AgInSn (Ima2) / DFT (r2SCAN) / formation energy 0.0 eV per atom
TaW₂MoSi₈ (Cmmm) / PET-OMat-S (machine-learned potential) / formation energy -0.4 eV per atom
HfTaSnSe₆ (P3m1) / rVV10 / formation energy -0.7 eV per atom
Au₂Ag₈InSn (Cm) / PET-OMat-S (machine-learned potential) / formation energy 0.0 eV per atom
P2Te2S (R-3m) / RPA@r²SCAN / formation energy 0.1 eV per atom
YScCuAg (F4̄3m) / DFT (r2SCAN) / formation energy -0.2 eV per atom
InGa₃PBi₃ (Amm2) / r²SCAN+D4 / formation energy 0.0 eV per atom
ordered Cd₀.₅Zn₀.₅O (I4̄2d) / r²SCAN+rVV10 / formation energy -1.4 eV per atom